Computed values

| Crystal | System | Functional | Remark | Result |
|---|---|---|---|---|
| amorphous indium-zinc oxide (1:2 In:Zn) | In atom (bonded to 5 O and 1 H; to 6 O without the defect; 2.02 Å from the defect) at interstitial H (charge -1; as H on metal; nearest metals Zn at 1.8 Å, In at 2.0 Å, In at 2.1 Å, Zn at 2.9 Å and Zn at 2.9 Å) | HSE06 on r²SCAN geometries | such values missed their lab check, which had only other elements; a learned potential made the glass; usually not the lowest form at this charge; includes a lasting rearrangement of the glass | ¹¹⁵In quadrupole coupling C_Q (eQV_zz/h) -193 MHz |
| Si–N bond cleavage in the silicon oxynitride cluster model Si(OSiH3)3-NHSiH3 by H2PO4⁻ in aqueous solution | 3 further explicit waters, etchant at 1 mol/L, associative path | PBE0-D3(BJ)/SMD//B3LYP-D4 | this method missed its lab check; ωB97M-V's Si-N barriers are far below those from measured etch rates | Gibbs free energy barrier at 25 °C (largest rise from the reactants or any preceding minimum) 59.0 kJ/mol; decadic logarithm of the Eyring–Polanyi rate per bond in s⁻¹ at 25 °C with etchant at 1 mol dm⁻³ 2.5 |
| reaction IrCp(CO)2* → Ir(cyclo[CCHCHCHCH])(CO)2* + H* on Ir(111) precovered with 7.4 O per nm² | 1.61 nm² cell | harmonic transition-state theory on rev-vdW-DF2 | this method missed its lab check on clean surfaces' barriers; the barrier may be far too high, as the path may not begin at the reactant's lowest pose; may be too fast, as any rise to the separated fragments isn't counted | log10 of the forward rate coefficient in s⁻¹ at 200 °C -2.1; log10 of the forward rate coefficient in s⁻¹ at 300 °C 0.5; log10 of the forward rate coefficient in s⁻¹ at 400 °C 2.4; log10 of the reactive sticking coefficient at 300 °C, neglecting site blocking by the layer 0.0 |
| bare Au(111) | ordered monolayer of the alkyne C6H10 (R-C≡CH → RCC* + ½ H2, R = butyl) | r²SCAN+rVV10 on rev-vdW-DF2 geometries | not checked against measurements; without the herringbone reconstruction; a small difference, which magnifies errors | reaction energy ΔEr per molecule inserted into the monolayer (from 3.92 to 4.58 molecules/nm², negative if downhill) 0.2 eV; reaction energy ΔEr per molecule inserted into the monolayer (from 4.58 to 5.49 molecules/nm², negative if downhill) 0.2 eV |